First-principles data

At the r2SCAN+rVV10 level, a 6-atom Bi cluster on bare Si(100), with buckled dimers (p(2×2)) (lowest heaped or upright form) shows a shortest Bi-Bi distance in the cluster of 3.00 Å, a shortest distance to a surface Si atom of 2.65 Å, a cluster net charge from Bader analysis of 0.16 e, a total Hirshfeld spin moment of the cluster of 0.0 μB and a cluster/support interaction energy with the isolated cluster kept at its adsorbed geometry (positive for attraction) of 9.89 eV.
According to r2SCAN+rVV10, Bi_6 on Mo(110)-(2×1)-O (0.5 ML, threefold hollow sites) (lowest flat-lying form) (remark: the flat form isn't level) has a shortest Bi-Bi distance in the cluster of 3.00 Å, a shortest distance to a surface O atom of 2.51 Å, a cluster net charge from Bader analysis of 0.52 e, a total Hirshfeld spin moment of the cluster of 0.0 μB and a cluster/support interaction energy with the isolated cluster kept at its adsorbed geometry (positive for attraction) of 9.54 eV.